Calculated properties

Compound  Symmetry  Method  Reflectivity (450 nm) [%]  Reflectivity (550 nm) [%]  Reflectivity (633 nm) [%]  Reflectivity (650 nm) [%]
MnPd2Cu  P4/mmm  r2SCAN  62  61  59  58